DFT results

r²SCAN gives the 90° 1/3⟨1-100⟩ partial dislocation on the basal plane in ZnO (zinc oxide) [P6_3mc, No. 186] (Burgers vector 1/3⟨1-100⟩, line along ⟨11-20⟩, glide plane (0001), core structure: glide set, unreconstructed, dipole array with cores 15 Å apart) (remark: not checked against measurements; the cell has little or no gap, so it may not be converged) a length of the shortest zinc-oxygen bond at the Zn core of 1.88 Å and a length of the most extended zinc–oxygen bond at the zinc core of 2.20 Å.